Computed values

When silicon on the lutetium site in LuSi (Cmcm) is calculated with PBEsol + dilute-defect thermodynamics (remark: not checked against measurements), the effective formation energy at 300 °C in the stoichiometric crystal is 2.55 eV, the Arrhenius formation energy at 300 °C in Lu-rich material (0.2 at.% excess Lu) is 7.09 eV and the Arrhenius formation energy at 300 °C in Si-rich material (0.2 at.% excess Si) is 0.00 eV.

We ran RPBE + dilute-defect thermodynamics on the aluminum self-interstitial in Al3Li (Pm-3m) (in an open site, not as a dumbbell, lowest such form found) (remark: not checked against measurements) and found that its effective formation energy at 300 °C in the stoichiometric crystal is 2.24 eV, its Arrhenius formation energy at 300 °C in Al-rich material (0.2 at.% excess Al) is 2.22 eV and its Arrhenius formation energy at 300 °C in Li-rich material (0.2 at.% excess Li) is 2.25 eV.